DFT results

Ni(BF₄)F in Pnma, (012) facet by r2SCAN+U+rVV10 (remark: perhaps lowered by a distortion) -> surface energy 0.50 J/m²